- AgCu2 (space group I4/mmm): hybrid DFT (HSE06) density of states within about 0.2 eV of the Fermi energy 0.242 states/eV per atom, ⟨v_F⟩ 12.19 10⁵ m/s
- Zr2NbPd (space group P4/mmm), (110) surface, 7.1 Å film: DFT-PBEsol density of states within about 0.2 eV of the Fermi energy 1.609 states/eV per atom
- Hf5NbFe4 (space group P4/mmm), (101) surface, 9.2 Å film: N12 density of states within about 0.2 eV of the Fermi energy 1.008 states/eV per atom, spin polarization ratio near the Fermi energy -2.98 %, maximum local spin moment 1.878 μB
- tetragonal AlRh₄ (space group I4/m), (110)-oriented surface, 16.9 Å film: hybrid DFT (HSE06) density of states within about 0.2 eV of the Fermi energy 0.582 states/eV per atom
- HfVS2Se2 (space group Pm), sheet, 2 layers: r²SCAN+D3(BJ) density of states within about 0.2 eV of the Fermi energy 0.275 states/eV per atom, spin polarization ratio near the Fermi energy 67.97 %, maximum local spin moment 1.344 μB
- Hf2ZrIrAu2Al3 (space group Amm2), (010) surface, 11.6 Å film: TM density of states within about 0.2 eV of the Fermi energy 0.547 states/eV per atom
- tetragonal La₂Sb (space group P4/nmm), (101)-oriented surface, 16.4 Å film: HSE03 density of states within about 0.2 eV of the Fermi energy 1.055 states/eV per atom
- tetragonal Al₃AgFe₂ (space group P4/mmm): hybrid DFT (HSE06) density of states within about 0.2 eV of the Fermi energy 0.300 states/eV per atom, spin polarization ratio near the Fermi energy -47.91 %, maximum local spin moment 0.600 μB
- Zn₆Ag₃Au₂, slab model of the (001) surface, about 10 Å thick (on the ordered crystal's own axes), with Pt for the outermost Au: hybrid DFT (HSE06) density of states within about 0.2 eV of the Fermi energy 0.274 states/eV per atom
- SrPdNiGa5 (space group Imm2): BEEF-vdW density of states within about 0.2 eV of the Fermi energy 0.302 states/eV per atom
- Co₂FeB, slab model of the (010) surface, about 10 Å thick: DFT (r2SCAN) density of states within about 0.2 eV of the Fermi energy 0.555 states/eV per atom, spin polarization ratio near the Fermi energy -43.45 %, maximum local spin moment 2.814 μB
- cubic SnCoMn₂ (space group F4̄3m): DFT (r2SCAN) density of states within about 0.2 eV of the Fermi energy 0.852 states/eV per atom, ⟨v_F⟩ 2.966 10⁵ m/s, spin polarization ratio near the Fermi energy -58.74 %, maximum local spin moment 3.511 μB
- tetragonal Al₅Sc₄Ba (space group P4/mmm): hybrid DFT (HSE06) density of states within about 0.2 eV of the Fermi energy 0.413 states/eV per atom
- Mg2Ru2P (space group P4/mbm), (100) surface, 6.0 Å film: HSEsol (remark: doubtful) density of states within about 0.2 eV of the Fermi energy 0.244 states/eV per atom
- Ag2CuAl2 (space group R-3m), (10-11) surface, 9.9 Å film: DFT-PBEsol density of states within about 0.2 eV of the Fermi energy 0.327 states/eV per atom
- tetragonal PtRh₅ (space group P4/mmm), (110)-oriented surface, 3.8 Å film: DFT-PBEsol density of states within about 0.2 eV of the Fermi energy 2.212 states/eV per atom
- tetragonal Ni₂Pt₄CoFe (space group I4/mmm): DFT-PBEsol density of states within about 0.2 eV of the Fermi energy 1.168 states/eV per atom, spin polarization ratio near the Fermi energy -33.49 %, arithmetic mean of the Voigt and Reuss shear moduli 111.4 GPa, polycrystalline Young's modulus (Hill) 290.3 GPa, C11 354.9 GPa, C12 214.6 GPa
- Ti2CF2 (space group P-3m1), sheet, 3 layers: rVV10 density of states within about 0.2 eV of the Fermi energy 0.387 states/eV per atom
- tetragonal InNb₃ (space group P4/mmm), (110)-oriented surface, 4.8 Å film: optB86b-vdW density of states within about 0.2 eV of the Fermi energy 1.365 states/eV per atom
- monoclinic Mo₈W₂Nb (space group C2/m), (100)-oriented surface, 5.6 Å film: hybrid DFT (HSE06) density of states within about 0.2 eV of the Fermi energy 0.776 states/eV per atom
- InRuZr, slab model of the (010) surface, about 12 Å thick ({001} on the underlying tetragonal axes), with Cd for the outermost In: TASK density of states within about 0.2 eV of the Fermi energy 0.690 states/eV per atom
- hexagonal Al₂Pt₃Sc (space group P6₃/mmc), (101̄0)-oriented surface, 7.4 Å film: DFT (r2SCAN) density of states within about 0.2 eV of the Fermi energy 0.650 states/eV per atom
- tetragonal MnCoCaGe₂ (space group I4̄m2), (100)-oriented surface, 7.9 Å film: hybrid DFT (HSE06) density of states within about 0.2 eV of the Fermi energy 0.227 states/eV per atom, spin polarization ratio near the Fermi energy 64.69 %, maximum local spin moment 3.905 μB
- tetragonal AgAuZr₂ (space group P4/mmm), (110)-oriented surface, 6.5 Å film: WC density of states within about 0.2 eV of the Fermi energy 1.106 states/eV per atom
- tetragonal Pd₅Zr₃ (space group P4/mmm): hybrid DFT (HSE06) density of states within about 0.2 eV of the Fermi energy 0.390 states/eV per atom
- Ga₃Pd₂Mg₂, slab model of the (001) surface, about 12 Å thick (on the ordered crystal's own axes): hybrid DFT (HSE06) density of states within about 0.2 eV of the Fermi energy 0.290 states/eV per atom
- trigonal Pd₂Co₃Fe (space group P3m1), (112̄0)-oriented surface, 7.8 Å film: DFT (LDA) density of states within about 0.2 eV of the Fermi energy 1.031 states/eV per atom, spin polarization ratio near the Fermi energy -70.34 %, maximum local spin moment 3.067 μB
- tetragonal RhNb₂ (space group I4/mcm), (101)-oriented surface, 4.0 Å film: r²SCAN+SOC density of states within about 0.2 eV of the Fermi energy 1.103 states/eV per atom
- rhombohedral GaY₂Te (space group R3̄m): DFT-PBEsol density of states within about 0.2 eV of the Fermi energy 0.411 states/eV per atom, ⟨v_F⟩ 5.245 10⁵ m/s, arithmetic mean of the Voigt and Reuss shear moduli 30.40 GPa, polycrystalline Young's modulus (Hill) 78.84 GPa, C11 100.2 GPa, C12 36.16 GPa
- rhombohedral ZnCoIr₂ (space group R3m), (112̄0)-oriented surface, 6.7 Å film: DFT (r2SCAN) density of states within about 0.2 eV of the Fermi energy 0.666 states/eV per atom, spin polarization ratio near the Fermi energy -22.28 %, maximum local spin moment 2.176 μB
- AuCuSn3 (space group P-1), (110) surface, 7.6 Å film: MVS density of states within about 0.2 eV of the Fermi energy 0.301 states/eV per atom
- hexagonal Al₃RhNb₂ (space group P6₃/mmc), (101̄0)-oriented surface, 9.0 Å film: r²SCAN+SOC density of states within about 0.2 eV of the Fermi energy 0.471 states/eV per atom